Computed values

formula; case; method; remark; kinematic minimum of the He ion energy for producing the threshold recoil [eV]; kinematic minimum of the Ne ion energy for producing the threshold recoil [eV]; kinematic minimum of the Ar ion energy for producing the threshold recoil [eV]; kinematic minimum of the Kr ion energy for producing the threshold recoil [eV]; kinematic minimum of the Xe ion energy for producing the threshold recoil [eV]; electron energy Ee required to produce the threshold recoil in a head-on elastic collision [keV]
Si(100)-(2×1), with one OH and one H on each dimer, and every OH on the same side of the row, then modified (OH replaced by Cl: 2.5 per nm²); recoil ejection of Cl from the surface, kick along the outward normal to the Cl atom, which has 1 Cl-Si bond to the surface and lies 0.16 Å below the highest atom, 1.18 nm² cell at 0 K; r2SCAN molecular dynamics; "this method missed its lab check on differences between elements' cohesive energies; from the kinematics of one elastic head-on hit from behind, so not a sputtering threshold"; 13.6; 5.37; 4.98; 5.94; 7.41; 74.7
Cl-modified W(110) (10.6 Cl nm⁻² added to the bare surface); recoil ejection of Cl from the surface, momentum imparted along the outward normal to the topmost atom, Cl, held to the surface by 1 Cl-W bond, 0.85 nm² surface cell at 0 K; r2SCAN molecular dynamics; "this method missed its lab check on differences between elements' cohesive energies; the fragment may still share charge with the slab where its flight was stopped; from the kinematics of one elastic head-on hit from behind, so not a sputtering threshold"; 9.85; 3.88; 3.60; 4.30; 5.36; 55.1